Relaxed structures from a DFT study of interstitial H near the interface of GeO2 on Ge(111)

They can include metastable forms and reference structures, such as a clean host or a free molecule. Learned potentials proposed many of the starting structures, and made any amorphous part.

A periodic cell (Ge119H5O64, charge -1), relaxed in r2SCAN:
188
Lattice="12.0419 0 0 -2.007 10.4286 0 0.332 0.7601 27.855" pbc="T T T"
Ge 4.202 0.217 0.771
Ge 6.172 3.694 0.779
Ge 4.093 7.23 0.842
Ge 2.081 3.629 0.938
Ge -0.036 7.163 0.946
Ge 11.913 0.304 0.969
Ge 10.092 3.756 1.119
Ge 8.131 0.24 1.155
Ge 8.158 7.285 1.194
Ge 0.021 9.564 1.461
Ge 4.146 2.532 1.616
Ge 2.072 6.031 1.569
Ge 6.081 6.037 1.597
Ge 0.057 2.578 1.823
Ge 8.08 2.582 1.83
Ge 4.079 9.474 1.781
Ge 10.089 6.04 1.96
Ge 8.075 9.539 2.04
Ge 0.07 9.535 4.036
Ge 4.123 2.54 4.11
Ge 2.075 6.029 4.067
Ge 6.094 6.019 4.099
Ge 4.093 9.503 4.224
Ge 0.082 2.564 4.255
Ge 8.089 2.585 4.27
Ge 10.111 6.028 4.366
Ge 8.104 9.518 4.427
Ge 4.075 4.871 4.926
Ge 2.046 8.34 4.949
Ge 2.102 1.39 4.975
Ge 6.087 1.394 5.034
Ge 0.114 4.881 5.045
Ge 10.101 1.439 5.1
Ge 8.052 4.899 5.08
Ge 6.066 8.3 5.061
Ge 10.154 8.372 5.088
Ge 4.082 4.881 7.399
Ge 2.075 8.341 7.437
Ge 2.106 1.385 7.453
Ge 6.102 1.395 7.479
Ge 10.098 1.424 7.533
Ge 0.112 4.871 7.484
Ge 8.065 4.894 7.528
Ge 6.069 8.317 7.513
Ge 10.136 8.356 7.549
Ge 4.099 0.23 8.271
Ge 12.115 0.262 8.311
Ge 2.112 3.708 8.282
Ge 6.042 3.716 8.291
Ge 10.106 3.758 8.282
Ge 0.095 7.17 8.323
Ge 4.053 7.162 8.322
Ge 6.088 10.645 8.311
Ge 8.085 7.203 8.368
Ge 2.134 3.724 10.747
Ge 6.035 3.713 10.745
Ge 10.097 3.757 10.72
Ge 2.213 10.608 10.712
Ge 0.102 7.153 10.772
Ge 4.074 7.269 10.801
Ge 6.014 10.599 10.764
Ge 10.114 10.684 10.766
Ge 8.074 7.191 10.853
Ge 8.07 2.541 11.403
Ge 0.137 9.514 11.406
Ge 0.081 2.618 11.487
Ge 4.068 2.474 11.604
Ge 6.015 6.004 11.638
Ge 10.11 6.047 11.625
Ge 8.082 9.54 11.621
Ge 2.112 6.025 11.652
Ge 4.084 9.495 11.894
Ge 8.103 2.592 13.804
Ge 0.185 9.457 13.805
Ge 0.103 2.632 13.92
Ge 4.074 2.425 14.099
Ge 6.023 5.895 14.132
Ge 10.084 6.027 14.097
Ge 8.169 9.517 14.111
Ge 2.066 6.03 14.155
Ge 10.102 1.512 14.613
Ge 1.956 1.265 14.689
Ge 10.256 8.386 14.741
Ge 6.211 1.456 14.839
Ge 8.091 4.804 14.8
Ge 0.027 4.892 14.95
Ge 2.101 8.397 14.906
Ge 3.947 4.687 15.013
Ge 6.284 8.176 14.971
Ge 4.261 9.491 15.061
O 10.033 2.156 16.289
H 8.181 4.657 16.315
O 1.381 1.026 16.378
O 6.457 1.978 16.549
O 10.647 8.548 16.496
H 4.303 9.61 16.606
O 3.694 4.231 16.728
O 6.725 7.864 16.703
O 1.683 8.588 16.666
O 4.067 7.155 17.272
Ge -1.233 10.088 17.3
Ge 0.239 5.091 17.448
Ge 10.15 1.404 17.844
O 9.173 10.426 17.849
O 6.189 5.333 17.885
O 1.617 6.109 17.897
Ge 5.711 7.028 17.851
Ge 2.473 7.61 17.878
Ge 6.871 1.353 18.112
O 1.124 3.673 18.105
Ge 2.879 3.842 18.213
O 8.549 0.911 18.326
O 10.914 5.772 18.336
O 3.319 2.175 18.576
O -0.109 9.973 18.632
O 3.982 10.392 18.691
O 10.874 2.65 18.831
O 8.573 4.397 19.113
O 6.386 2.658 19.152
Ge 6.838 4.326 19.164
O 8.596 7.221 19.314
O 5.833 7.726 19.448
Ge 2.496 0.947 19.507
O 3.54 4.859 19.513
Ge 9.591 5.779 19.461
O 2.515 8.238 19.5
Ge 3.106 9.787 20.069
Ge 11.768 2.519 20.329
Ge 7.351 7.967 20.3
O 7.652 9.683 20.335
O 1.126 1.497 20.432
O 1.756 10.78 20.557
O 6.162 4.766 20.715
O 0.272 4.08 20.874
Ge 4.427 4.733 21.003
O 10.048 5.733 21.136
O 10.516 1.9 21.393
O 4.105 9.589 21.481
O 0.6 6.716 21.7
Ge 7.913 10.721 21.709
O 3.892 3.321 21.891
Ge -0.47 5.31 21.885
O 7.189 7.247 21.893
O 4.362 6.157 22.02
O 0.197 9.533 22.556
O 9.222 9.932 22.563
O 6.415 10.843 22.587
Ge 5.816 6.722 22.846
Ge 0.846 7.94 22.905
Ge 3.921 9.126 23.158
H 11.363 4.871 23.311
O 2.513 8.107 23.343
O 2.032 1.841 23.371
H 8.586 0.701 23.498
Ge 3.311 3.024 23.501
O 5.251 8.137 23.707
Ge 0.023 10.613 23.926
O 6.304 5.46 24.004
O 2.655 4.496 24.186
O -0.12 7.469 24.296
Ge 9.158 9.774 24.28
O 3.966 10.488 24.266
O 8.739 8.116 24.531
O 4.554 2.482 24.621
O -1.353 10.267 24.919
O 7.971 10.885 24.928
O 1.284 10.359 25.115
Ge 4.769 0.847 25.254
O 9.936 3.107 25.729
Ge 2.868 5.094 25.812
Ge 6.123 5.495 25.754
Ge 0.375 6.789 25.807
O -0.176 5.13 25.871
O 9.178 5.768 25.883
O 2.105 6.658 25.96
Ge 8.456 7.338 26.046
Ge 10.107 1.477 26.342
O 4.472 5.548 26.274
O 6.751 7.04 26.297
Ge 10.321 4.61 26.559
O 6.791 4.273 26.839
O 5.18 0.928 26.934
O 2.313 3.978 27.032
O 11.654 1.343 27.147
O -0.216 7.806 27.077
O 8.694 0.985 27.237
H 4.41 8.154 27.182
O 8.899 8.418 27.327

A periodic cell (Ge119H5O64, net moment 1 μB), relaxed in r2SCAN:
188
Lattice="12.0419 0 0 -2.007 10.4286 0 0.332 0.7601 27.855" pbc="T T T"
Ge 4.188 0.219 0.776
Ge 6.161 3.699 0.841
Ge 2.061 3.634 0.935
Ge 4.079 7.239 0.855
Ge 11.892 0.323 0.97
Ge -0.045 7.173 0.959
Ge 10.058 3.779 1.126
Ge 8.112 0.253 1.16
Ge 8.145 7.3 1.206
Ge -0.001 9.578 1.458
Ge 4.122 2.537 1.622
Ge 2.059 6.038 1.575
Ge 6.067 6.054 1.614
Ge 0.027 2.602 1.813
Ge 4.063 9.485 1.79
Ge 8.068 2.588 1.861
Ge 10.075 6.058 1.973
Ge 8.057 9.555 2.041
Ge 0.039 9.559 4.033
Ge 4.091 2.557 4.111
Ge 2.049 6.046 4.073
Ge 6.069 6.043 4.112
Ge 0.047 2.597 4.241
Ge 4.067 9.527 4.232
Ge 8.065 2.608 4.291
Ge 10.086 6.052 4.38
Ge 8.078 9.544 4.427
Ge 4.048 4.886 4.925
Ge 2.016 8.364 4.942
Ge 2.058 1.421 4.958
Ge 6.057 1.42 5.04
Ge 10.078 1.464 5.096
Ge 0.088 4.903 5.055
Ge 8.024 4.924 5.093
Ge 6.04 8.327 5.061
Ge 10.125 8.398 5.09
Ge 2.038 1.431 7.428
Ge 4.044 4.889 7.394
Ge 2.029 8.369 7.43
Ge 6.063 1.44 7.486
Ge 10.075 1.464 7.521
Ge 0.081 4.898 7.498
Ge 8.031 4.926 7.542
Ge 6.043 8.347 7.51
Ge 10.099 8.389 7.55
Ge 4.032 0.279 8.21
Ge 8.071 0.257 8.274
Ge 12.069 0.291 8.319
Ge 2.077 3.734 8.312
Ge 6.006 3.757 8.32
Ge 10.071 3.792 8.294
Ge 0.053 7.2 8.324
Ge 4.018 7.177 8.278
Ge 8.052 7.238 8.376
Ge 4.039 0.299 10.64
Ge 10.068 3.801 10.731
Ge 4.028 7.173 10.746
Ge 6.076 10.698 10.718
Ge 12.056 0.297 10.776
Ge 2.096 3.75 10.791
Ge 5.992 3.769 10.785
Ge 0.053 7.188 10.769
Ge 8.04 7.228 10.86
Ge 8.034 2.611 11.44
Ge 0.051 9.539 11.425
Ge 4.019 9.532 11.365
Ge 0.034 2.649 11.521
Ge 10.069 6.087 11.645
Ge 4.047 2.529 11.694
Ge 2.041 6.056 11.69
Ge 6.006 6.064 11.711
Ge 8.044 9.555 11.676
Ge 3.948 9.589 13.744
Ge 8.068 2.633 13.843
Ge 0.065 9.514 13.819
Ge 0.049 2.676 13.952
Ge 10.043 6.062 14.114
Ge 4.049 2.465 14.224
Ge 5.992 5.992 14.222
Ge 2.008 6.087 14.196
Ge 8.102 9.581 14.176
Ge 1.901 1.318 14.73
Ge 6.211 1.337 14.742
Ge 10.056 1.56 14.686
Ge 8.05 4.845 14.818
Ge 10.177 8.421 14.769
Ge 2.054 8.5 14.764
Ge 3.924 4.771 15.025
Ge -0.02 4.921 14.97
Ge 6.386 8.194 15.24
H 5.046 8.975 15.317
O 6.897 0.797 16.314
H 8.178 4.678 16.328
O 1.285 1.09 16.405
O 9.929 2.16 16.369
O 10.668 8.582 16.501
O 2.167 9.006 16.496
O 3.737 4.331 16.745
O 6.883 7.935 16.947
O 4.17 7.248 17.286
Ge -1.243 10.114 17.328
Ge 0.275 5.235 17.425
O 1.466 6.53 17.367
Ge 2.562 7.815 17.727
O 6.201 5.386 17.841
Ge 10.217 1.474 17.935
O 9.177 10.448 17.91
Ge 7.032 1.156 18.005
Ge 5.761 7.068 17.975
Ge 2.978 3.851 18.222
O 1.24 3.982 18.226
O 6.303 2.713 18.257
O 10.989 5.821 18.419
O 3.303 2.156 18.497
O 8.66 1.094 18.628
O -0.043 9.963 18.589
O 11.087 2.715 18.803
O 4.173 10.306 18.806
Ge 6.868 4.207 18.931
O 8.608 4.282 18.923
O 8.613 7.078 19.372
O 2.482 8.272 19.405
Ge 2.55 0.925 19.49
O 3.643 4.841 19.519
Ge 9.604 5.634 19.45
O 5.855 7.61 19.625
Ge 3.155 9.741 20.092
O 1.196 1.457 20.437
Ge 11.854 2.506 20.369
Ge 7.421 7.843 20.398
O 7.743 9.547 20.371
O 1.844 10.81 20.52
O 6.25 4.308 20.567
Ge 4.56 4.564 20.976
O 0.378 3.996 21.057
O 10.002 5.417 21.124
O 10.515 1.839 21.279
O 4.091 9.486 21.527
O 0.454 6.712 21.688
Ge 7.959 10.667 21.685
O 3.908 3.213 21.877
Ge -0.501 5.236 21.941
O 4.557 5.991 21.969
O 7.302 7.089 21.976
O 6.45 10.775 22.547
O 0.251 9.519 22.573
O 9.285 9.972 22.594
Ge 5.898 6.617 22.906
Ge 0.812 7.891 22.91
Ge 3.899 8.992 23.192
O 2.505 7.942 23.297
H 8.597 0.693 23.44
O 2.031 1.803 23.419
H 11.314 4.88 23.387
Ge 3.339 2.959 23.502
O 5.25 8.018 23.719
Ge 0.027 10.571 23.961
O 6.36 5.374 24.082
O 2.728 4.454 24.183
O -0.135 7.451 24.32
Ge 9.152 9.797 24.307
O 3.96 10.34 24.314
O 8.655 8.157 24.542
O 4.598 2.39 24.59
O 7.975 10.935 24.919
O -1.344 10.215 24.961
O 1.287 10.293 25.145
Ge 4.779 0.77 25.266
O 9.902 3.136 25.741
Ge 2.886 5.062 25.812
Ge 6.141 5.46 25.821
Ge 0.386 6.774 25.825
O -0.178 5.122 25.915
O 9.188 5.807 25.856
O 2.119 6.627 25.942
Ge 8.434 7.357 26.056
Ge 10.085 1.507 26.347
O 4.483 5.498 26.319
O 6.74 7.024 26.344
Ge 10.293 4.635 26.568
O 5.179 0.904 26.947
O 6.826 4.263 26.914
O 2.304 3.962 27.034
O 11.634 1.362 27.15
O -0.193 7.807 27.087
O 8.677 1 27.243
H 4.398 8.16 27.194
O 8.893 8.428 27.339

A periodic cell (Ge119H5O64, charge +1), relaxed in r2SCAN:
188
Lattice="12.0419 0 0 -2.007 10.4286 0 0.332 0.7601 27.855" pbc="T T T"
Ge 4.211 0.217 0.807
Ge 6.197 3.692 0.823
Ge 2.102 3.625 0.936
Ge 4.114 7.23 0.858
Ge 11.92 0.311 0.977
Ge -0.006 7.161 0.978
Ge 10.095 3.764 1.137
Ge 8.141 0.243 1.174
Ge 8.185 7.29 1.193
Ge 0.027 9.567 1.474
Ge 4.161 2.534 1.634
Ge 2.099 6.026 1.584
Ge 6.106 6.044 1.603
Ge 0.07 2.588 1.819
Ge 4.093 9.473 1.797
Ge 8.099 2.579 1.863
Ge 10.108 6.045 1.976
Ge 8.088 9.54 2.043
Ge 0.079 9.542 4.046
Ge 4.135 2.543 4.122
Ge 2.087 6.026 4.082
Ge 6.11 6.025 4.106
Ge 4.105 9.507 4.237
Ge 0.098 2.574 4.254
Ge 8.104 2.589 4.295
Ge 10.123 6.034 4.382
Ge 8.119 9.523 4.43
Ge 4.09 4.872 4.928
Ge 2.057 8.344 4.948
Ge 2.112 1.398 4.983
Ge 6.098 1.398 5.044
Ge 10.122 1.444 5.096
Ge 0.123 4.884 5.06
Ge 8.063 4.904 5.09
Ge 6.08 8.307 5.058
Ge 10.165 8.378 5.094
Ge 4.087 4.867 7.397
Ge 2.075 8.34 7.435
Ge 2.106 1.399 7.462
Ge 6.109 1.41 7.49
Ge 10.127 1.439 7.525
Ge 0.113 4.875 7.504
Ge 8.072 4.901 7.537
Ge 6.087 8.323 7.506
Ge 10.144 8.365 7.554
Ge 4.103 0.234 8.258
Ge 8.119 0.232 8.268
Ge 12.125 0.267 8.323
Ge 2.114 3.717 8.308
Ge 6.05 3.729 8.309
Ge 10.103 3.763 8.302
Ge 0.099 7.178 8.329
Ge 4.066 7.154 8.278
Ge 8.094 7.212 8.365
Ge 10.09 3.771 10.744
Ge 4.083 7.133 10.745
Ge 2.119 10.667 10.703
Ge 6.138 10.664 10.712
Ge 2.117 3.737 10.782
Ge 6.031 3.73 10.768
Ge 0.101 7.164 10.776
Ge 8.08 7.204 10.842
Ge 10.119 10.705 10.779
Ge 4.127 9.47 11.441
Ge 0.063 2.629 11.525
Ge 8.053 2.568 11.457
Ge 0.109 9.508 11.459
Ge 10.105 6.069 11.626
Ge 8.112 9.534 11.648
Ge 4.067 2.507 11.652
Ge 2.091 6.039 11.698
Ge 6.054 6.013 11.695
Ge 8.097 2.603 13.877
Ge 4.211 9.424 13.862
Ge 0.128 9.488 13.864
Ge 0.069 2.674 13.958
Ge 10.077 6.054 14.085
Ge 8.14 9.535 14.14
Ge 4.023 2.457 14.162
Ge 6.036 5.931 14.21
Ge 2.057 6.081 14.212
Ge 6.153 1.304 14.598
Ge 1.896 1.298 14.744
Ge 10.088 1.513 14.667
Ge 8.104 4.83 14.839
Ge 10.211 8.399 14.79
Ge 2.164 8.508 14.789
Ge 6.153 8.286 14.898
Ge 3.961 4.739 15.037
Ge 0.004 4.933 14.954
O 9.844 2.109 16.344
H 8.276 4.662 16.343
O 1.254 1.092 16.415
O 6.407 0.674 16.457
O 10.629 8.588 16.535
O 2.436 9.141 16.519
H 3.737 10.366 16.598
O 3.785 4.212 16.737
O 6.236 8.358 16.704
O 1.142 6.891 17.279
Ge -1.283 10.124 17.349
Ge 0.214 5.388 17.379
O 3.909 6.99 17.443
O 6.307 5.624 17.674
Ge 2.448 7.892 17.788
Ge 10.185 1.481 17.919
Ge 5.586 7.21 17.86
O 9.127 10.446 17.915
O 6.377 2.899 17.972
Ge 6.95 1.277 18.109
Ge 2.947 3.902 18.222
O 1.238 4.217 18.212
O 10.912 5.899 18.371
O 8.596 1.094 18.57
O 3.186 2.203 18.554
O -0.084 10 18.616
O 11.06 2.728 18.767
Ge 6.849 4.384 18.778
O 8.583 4.39 18.878
O 4.03 10.53 18.957
O 8.535 7.191 19.28
Ge 9.546 5.761 19.419
O 3.625 4.879 19.511
O 5.787 7.764 19.495
O 2.41 8.382 19.453
Ge 2.439 0.973 19.551
Ge 3.037 9.833 20.209
Ge 7.338 7.934 20.321
Ge 11.734 2.542 20.385
O 6.221 4.341 20.406
O 7.651 9.638 20.37
O 1.058 1.469 20.47
O 1.716 10.887 20.614
Ge 4.564 4.59 20.946
O 0.257 4.044 21.03
O 9.942 5.583 21.093
O 10.368 1.894 21.259
O 4.022 9.554 21.592
O 0.45 6.723 21.709
Ge 7.881 10.71 21.721
O 3.976 3.23 21.867
Ge -0.585 5.302 21.93
O 4.577 6.015 21.934
O 7.253 7.127 21.873
O 0.255 9.509 22.597
O 9.247 10.032 22.577
O 6.392 10.789 22.612
Ge 5.911 6.638 22.885
Ge 0.813 7.885 22.949
Ge 3.891 8.995 23.249
O 2.511 7.927 23.323
O 2.089 1.817 23.378
H 11.183 4.925 23.362
H 8.56 0.642 23.526
Ge 3.396 2.971 23.494
O 5.268 8.03 23.71
O 6.402 5.398 24.047
Ge 0.052 10.598 23.959
O 2.782 4.462 24.176
Ge 9.165 9.813 24.292
O -0.128 7.434 24.353
O 3.981 10.314 24.393
O 8.722 8.154 24.517
O 4.652 2.391 24.577
O -1.339 10.27 24.935
O 7.972 10.911 24.941
O 1.297 10.321 25.157
Ge 4.795 0.786 25.298
O 9.935 3.122 25.745
Ge 2.936 5.065 25.809
Ge 6.19 5.473 25.797
O 9.247 5.803 25.845
O -0.13 5.098 25.942
O 2.153 6.621 25.948
Ge 0.419 6.754 25.85
Ge 8.495 7.356 26.036
O 4.533 5.527 26.29
O 6.798 7.032 26.314
Ge 10.107 1.495 26.36
Ge 10.329 4.62 26.576
O 6.864 4.269 26.893
O 5.187 0.941 26.974
O 2.376 3.955 27.034
O -0.151 7.799 27.106
O 11.657 1.349 27.16
H 4.426 8.153 27.197
O 8.696 0.997 27.258
O 8.944 8.421 27.33

A periodic cell (Ge119H5O64, charge +1), relaxed in r2SCAN:
188
Lattice="12.0419 0 0 -2.007 10.4286 0 0.332 0.7601 27.855" pbc="T T T"
Ge 4.208 0.249 0.766
Ge 6.19 3.679 0.807
Ge 4.11 7.219 0.852
Ge 11.94 0.299 0.998
Ge 2.093 3.623 0.963
Ge -0.014 7.163 0.962
Ge 10.111 3.752 1.132
Ge 8.155 0.239 1.17
Ge 8.175 7.272 1.201
Ge 0.044 9.565 1.472
Ge 4.159 2.538 1.649
Ge 2.089 6.027 1.586
Ge 6.098 6.028 1.609
Ge 0.072 2.575 1.846
Ge 8.102 2.577 1.849
Ge 4.09 9.479 1.754
Ge 10.11 6.036 1.972
Ge 8.096 9.527 2.045
Ge 0.088 9.538 4.049
Ge 4.136 2.542 4.134
Ge 2.088 6.027 4.088
Ge 6.11 6.017 4.112
Ge 4.1 9.509 4.208
Ge 0.099 2.566 4.276
Ge 8.104 2.588 4.286
Ge 10.129 6.027 4.382
Ge 8.12 9.516 4.432
Ge 4.089 4.869 4.939
Ge 2.117 1.391 4.993
Ge 6.103 1.393 5.041
Ge 2.064 8.345 4.954
Ge 6.074 8.307 5.048
Ge 10.116 1.438 5.099
Ge 0.129 4.879 5.069
Ge 8.068 4.9 5.094
Ge 10.169 8.373 5.095
Ge 4.092 4.86 7.409
Ge 2.085 8.341 7.446
Ge 2.114 1.392 7.473
Ge 6.118 1.402 7.49
Ge 10.122 1.434 7.528
Ge 0.126 4.867 7.512
Ge 8.081 4.894 7.544
Ge 6.088 8.319 7.502
Ge 10.149 8.361 7.556
Ge 4.115 0.235 8.276
Ge 12.123 0.267 8.318
Ge 2.124 3.705 8.328
Ge 6.058 3.719 8.315
Ge 10.116 3.758 8.308
Ge 4.073 7.148 8.284
Ge 0.106 7.172 8.329
Ge 6.115 10.651 8.284
Ge 8.098 7.208 8.365
Ge 10.111 3.765 10.749
Ge 2.134 10.665 10.724
Ge 6.137 10.653 10.732
Ge 2.136 3.717 10.81
Ge 6.05 3.712 10.777
Ge 4.095 7.129 10.75
Ge 0.105 7.161 10.773
Ge 8.086 7.201 10.847
Ge 10.116 10.708 10.771
Ge 0.102 9.512 11.429
Ge 8.082 2.564 11.463
Ge 4.131 9.452 11.478
Ge 0.075 2.621 11.557
Ge 10.112 6.064 11.631
Ge 4.095 2.502 11.704
Ge 2.098 6.031 11.687
Ge 6.063 5.997 11.693
Ge 8.123 9.53 11.656
Ge 0.125 9.477 13.819
Ge 8.106 2.594 13.872
Ge 4.194 9.423 13.9
Ge 0.088 2.653 14.003
Ge 10.083 6.062 14.097
Ge 4.097 2.403 14.232
Ge 6.056 5.92 14.211
Ge 2.09 6.083 14.193
Ge 8.151 9.537 14.152
Ge 1.943 1.28 14.75
Ge 6.246 1.262 14.733
Ge 10.086 1.512 14.703
Ge 8.122 4.812 14.845
Ge 10.229 8.406 14.796
Ge 2.129 8.497 14.79
Ge 0.039 4.957 14.925
Ge 6.157 8.281 14.869
Ge 3.97 4.715 15.02
O 6.701 0.609 16.356
O 9.859 2.059 16.398
H 8.277 4.646 16.354
O 1.386 1.086 16.457
O -1.303 8.578 16.527
O 2.033 9.067 16.494
O 6.349 8.293 16.677
O 3.708 4.411 16.815
H 2.895 9.406 16.777
Ge 0.149 5.26 17.387
Ge -1.199 10.113 17.353
O 3.949 7.211 17.564
O 6.28 5.574 17.688
O 1.202 6.595 17.946
Ge 5.685 7.218 17.859
O 9.188 10.389 17.893
Ge 6.96 1.135 17.988
Ge 10.154 1.362 17.956
O 6.369 2.785 17.989
Ge 2.792 3.834 18.146
O 1.073 3.869 18.058
O 10.659 5.612 18.147
O 8.574 0.977 18.622
Ge 2.689 6.927 18.723
O -0.036 10.023 18.658
O 3.317 2.326 18.791
Ge 6.734 4.285 18.784
O 3.958 10.381 18.817
O 10.954 2.614 18.868
O 8.414 4.341 19.201
O 8.559 7.192 19.257
Ge 9.491 5.712 19.427
O 3.208 5.193 19.461
O 5.848 7.764 19.505
Ge 2.506 0.96 19.609
O 2.591 8.119 19.96
Ge 3.154 9.778 20.229
O 5.816 4.292 20.275
Ge 7.394 7.926 20.341
Ge 11.753 2.497 20.419
O 7.715 9.625 20.439
O 1.115 1.471 20.503
O 1.794 10.803 20.611
O 0.278 4.061 20.924
Ge 4.284 4.749 20.922
O 10.067 5.731 21.055
O 10.478 1.882 21.437
O 4.168 9.753 21.629
O 0.633 6.678 21.71
O 3.573 3.409 21.761
O 7.251 7.025 21.842
Ge 7.953 10.686 21.805
Ge -0.493 5.316 21.892
O 4.485 6.152 21.902
O 0.271 9.503 22.556
O 9.313 9.956 22.627
O 6.475 10.768 22.712
Ge 5.884 6.655 22.871
Ge 0.917 7.91 22.913
H 11.259 4.91 23.312
O 2.606 8.045 23.295
Ge 3.995 9.111 23.251
O 1.982 1.8 23.382
Ge 3.245 2.999 23.446
H 6.666 11.028 23.628
O 5.34 8.086 23.692
Ge 0.052 10.568 23.936
O 6.292 5.369 24.008
O 2.673 4.467 24.201
O -0.052 7.454 24.3
Ge 9.219 9.738 24.342
O 4.623 2.406 24.357
O 8.754 8.083 24.532
O 4.064 10.378 24.456
O -1.277 10.178 24.976
O 8.032 10.85 24.979
O 1.351 10.34 25.083
Ge 4.804 0.871 25.231
O 9.995 3.09 25.733
Ge 2.881 5.059 25.835
Ge 6.145 5.437 25.773
Ge 0.416 6.783 25.826
O -0.149 5.13 25.878
O 9.193 5.731 25.878
O 2.147 6.638 25.963
Ge 8.469 7.298 26.049
O 4.496 5.477 26.287
O 6.76 7 26.267
Ge 10.152 1.471 26.373
Ge 10.353 4.595 26.568
O 5.108 1.163 26.907
O 6.826 4.239 26.869
O 2.316 3.956 27.058
O -0.173 7.808 27.087
O 11.702 1.325 27.169
H 4.425 8.121 27.189
O 8.725 1 27.254
O 8.91 8.382 27.326

A periodic cell (Ge119H5O64, net moment 1 μB), relaxed in r2SCAN:
188
Lattice="12.0419 0 0 -2.007 10.4286 0 0.332 0.7601 27.855" pbc="T T T"
Ge 4.21 0.212 0.797
Ge 6.191 3.69 0.814
Ge 2.097 3.624 0.947
Ge 4.108 7.228 0.865
Ge 11.919 0.306 0.989
Ge -0.016 7.156 0.974
Ge 10.098 3.755 1.139
Ge 8.136 0.242 1.179
Ge 8.176 7.283 1.208
Ge 0.027 9.561 1.475
Ge 4.158 2.529 1.635
Ge 2.091 6.026 1.592
Ge 6.097 6.037 1.614
Ge 0.069 2.581 1.838
Ge 4.088 9.472 1.803
Ge 8.093 2.58 1.863
Ge 10.104 6.037 1.983
Ge 8.082 9.537 2.049
Ge 0.075 9.537 4.048
Ge 4.13 2.54 4.127
Ge 2.083 6.027 4.091
Ge 6.102 6.021 4.117
Ge 4.098 9.507 4.243
Ge 0.091 2.567 4.272
Ge 8.094 2.589 4.298
Ge 10.118 6.027 4.39
Ge 8.108 9.523 4.434
Ge 4.084 4.868 4.943
Ge 2.11 1.39 4.992
Ge 2.052 8.345 4.962
Ge 6.091 1.397 5.056
Ge 10.107 1.442 5.11
Ge 0.122 4.88 5.07
Ge 8.055 4.902 5.104
Ge 6.072 8.306 5.066
Ge 10.155 8.376 5.093
Ge 4.081 4.869 7.415
Ge 2.105 1.39 7.47
Ge 6.101 1.41 7.505
Ge 10.105 1.436 7.54
Ge 0.113 4.87 7.512
Ge 2.072 8.345 7.451
Ge 6.078 8.324 7.514
Ge 10.127 8.368 7.549
Ge 8.063 4.9 7.553
Ge 4.102 0.236 8.292
Ge 12.112 0.27 8.319
Ge 2.114 3.704 8.322
Ge 6.04 3.726 8.333
Ge 10.102 3.764 8.308
Ge 0.083 7.181 8.314
Ge 4.062 7.16 8.297
Ge 6.093 10.654 8.305
Ge 8.083 7.213 8.378
Ge 10.096 3.77 10.745
Ge 2.124 10.668 10.745
Ge 2.12 3.7 10.799
Ge 6.031 3.724 10.795
Ge 4.058 7.13 10.763
Ge 0.057 7.169 10.752
Ge 6.101 10.651 10.756
Ge 10.1 10.703 10.768
Ge 8.052 7.204 10.859
Ge 0.089 9.514 11.438
Ge 0.058 2.614 11.542
Ge 8.068 2.572 11.461
Ge 4.099 9.447 11.547
Ge 2.034 6.021 11.633
Ge 10.082 6.071 11.629
Ge 4.079 2.506 11.73
Ge 6.032 6.007 11.721
Ge 8.103 9.539 11.655
H 3.751 6.708 13.618
Ge 0.077 9.508 13.831
Ge 8.105 2.634 13.864
Ge 0.077 2.681 13.978
Ge 4.165 9.443 13.991
Ge 10.117 6.073 14.088
Ge 2.262 6.175 14.147
Ge 8.13 9.567 14.142
Ge 6.041 5.949 14.246
Ge 4.087 2.392 14.262
Ge 10.084 1.546 14.693
Ge 1.908 1.3 14.758
Ge 6.268 1.299 14.758
Ge 8.137 4.851 14.834
Ge 10.189 8.414 14.792
Ge 2.058 8.55 14.839
Ge 0.074 4.957 14.922
Ge 6.167 8.313 14.911
Ge 4.008 4.677 15.155
H 8.315 4.661 16.337
O 6.863 0.726 16.354
O 1.294 1.062 16.432
O 9.893 2.121 16.378
O 10.645 8.574 16.532
O 1.918 8.993 16.583
O 6.505 8.321 16.686
O 3.786 4.27 16.867
O 4.026 7.306 17.24
Ge 0.23 5.241 17.396
Ge -1.275 10.108 17.361
O 1.479 6.443 17.635
O 6.256 5.642 17.672
Ge 5.666 7.287 17.818
Ge 2.451 7.847 17.801
O 9.13 10.436 17.911
Ge 6.984 1.273 17.993
Ge 10.158 1.454 17.955
O 6.341 2.897 17.96
O 1.134 3.877 18.1
Ge 2.866 3.841 18.273
O 10.903 5.839 18.324
O 3.244 2.172 18.634
O 8.589 1.145 18.661
O -0.127 9.976 18.672
Ge 6.794 4.377 18.75
O 10.988 2.698 18.85
O 8.528 4.404 18.891
O 4.003 10.588 18.884
O 8.573 7.211 19.281
Ge 9.54 5.746 19.391
O 5.821 7.806 19.473
O 2.491 8.358 19.459
Ge 2.454 0.935 19.588
O 3.427 4.884 19.576
Ge 3.095 9.85 20.151
Ge 7.365 7.947 20.314
Ge 11.753 2.533 20.415
O 6.127 4.381 20.367
O 7.697 9.649 20.385
O 1.087 1.474 20.512
O 1.724 10.811 20.642
Ge 4.483 4.61 20.931
O 0.287 4.06 21.008
O 9.958 5.576 21.065
O 10.439 1.906 21.388
O 4.082 9.575 21.548
O 0.453 6.748 21.689
Ge 7.907 10.713 21.746
O 3.96 3.238 21.886
Ge -0.568 5.313 21.899
O 4.533 6.029 21.936
O 7.238 7.124 21.859
O 0.207 9.527 22.604
O 9.254 9.989 22.601
O 6.412 10.775 22.632
Ge 5.885 6.645 22.862
Ge 0.812 7.914 22.924
Ge 3.906 9.032 23.199
H 11.204 4.943 23.334
O 2.507 7.987 23.294
O 2.065 1.83 23.418
Ge 3.377 2.981 23.504
H 6.569 11.067 23.543
O 5.256 8.04 23.697
O 6.374 5.41 24.039
Ge 0.037 10.604 23.975
O 2.762 4.473 24.187
O -0.115 7.446 24.338
Ge 9.172 9.793 24.313
O 3.981 10.346 24.358
O 8.736 8.132 24.538
O 4.628 2.408 24.6
O -1.341 10.267 24.969
O 7.972 10.886 24.963
O 1.298 10.32 25.157
Ge 4.794 0.79 25.286
O 9.941 3.114 25.746
Ge 2.92 5.072 25.819
Ge 6.171 5.475 25.787
Ge 0.413 6.764 25.836
O -0.138 5.106 25.92
O 9.226 5.784 25.875
O 2.146 6.632 25.956
Ge 8.485 7.343 26.054
O 4.519 5.526 26.303
O 6.785 7.029 26.319
Ge 10.107 1.488 26.367
Ge 10.337 4.611 26.577
O 6.844 4.267 26.883
O 5.192 0.924 26.966
O 2.354 3.965 27.043
O -0.169 7.789 27.104
O 11.654 1.356 27.174
H 4.423 8.151 27.204
O 8.69 1.002 27.262
O 8.93 8.413 27.344
